Crystal & Symmetry & System & measured & Functional & Remark & Formation energy [eV atom⁻¹] \\
\hline
NaInO$_{2}$ (sodium indate) & #166 & - & - & DFT-LDA & - & -1.71 \\
HgZnGaBi$_{2}$ & #10 & - & - & DFT-LDA & - & 0.19 \\
TaSiC$_{2}$ & #186 & - & - & GGA-PBEsol & - & 0.12 \\
FeB-type MnB & Pnma & - & formation enthalpy = -75.3 kJ/mol (orthorhombic, 298.15 K) & GGA-PBEsol & - & -0.52 \\
LaRu$_{2}$P$_{2}$ & #139 & - & - & GGA-PBE & doubtful: it includes the strain energy of another functional's geometry & -1.00 \\
Sc5YN6 & C2/m & - & - & MACE-MPA-0 (machine-learned potential) & - & -1.89 \\
cubic PbTiO3 & Pm-3m & - & PbTiO3 (macedonite, P4mm): formation enthalpy = -1198.7 kJ/mol (298.15 K) & r²SCAN & - & -2.56 \\
KLaRuO$_{4}$ & #107 & - & - & GGA-PBE & - & -1.90 \\
In$_{3}$Te$_{4}$ & #227 & - & - & r²SCAN+D4 & doubtful: it includes the strain energy of another functional's geometry & -0.35 \\
HfZr$_{2}$NbO$_{8}$ & #115 & - & - & GGA-PBEsol & - & -3.29 \\
ZrPtSe$_{2}$Te$_{2}$ & - & ultrathin sheet & - & r²SCAN & - & -0.82 \\
Fe$_{3}$AlB & #221 & - & - & GGA-PBEsol & - & -0.16 \\
Sn$_{2}$CdO$_{3}$ & #67 & - & - & GGA-PBE & doubtful: it includes the strain energy of another functional's geometry & -1.07 \\
Cr$_{3}$MoO$_{12}$ & #107 & - & - & RPBE & doubtful: it relaxed to a cell whose proportions differ from the given one's by over 8% & -1.53 \\
SiO$_{2}$ (silicon(IV) oxide) & #141 & - & SiO2 (cristobalite): formation enthalpy = -909.5 kJ/mol, or -3.142 eV/atom (298 K, marked uncertain) & SevenNet-l3i5 (machine-learned potential) & - & -2.52 \\
Pb$_{2}$ZrTiO$_{6}$ (lead zirconate titanate 50/50) & #25 & - & - & rev-vdW-DF2 & doubtful: it includes the strain energy of another functional's geometry & -2.62 \\